Simulation summary

* non-crystalline InGaZnO$_{4}$ formed by cooling at 3 kelvin per picosecond, Ga atom (bonded to 4 O; 2.99 Å from the defect) at an O vacancy holding one H (charge -1; as H on metal; the missing O was bonded to 2 Ga and 1 Zn; nearest metals Ga at 1.6 Å, Zn at 1.7 Å, Ga at 2.1 Å, Ga at 3.1 Å and Zn at 3.5 Å): DFT (r2SCAN) (remark: such values missed their lab check; a learned potential made the glass; it may ionize in a larger cell; metals trap two of the electrons, and in HSE06 such forms are almost never as stable as charge +1) C_Q (e²qQ/h) of ⁷¹Ga -14.4 MHz, asymmetry parameter of the nuclear quadrupole interaction 0.81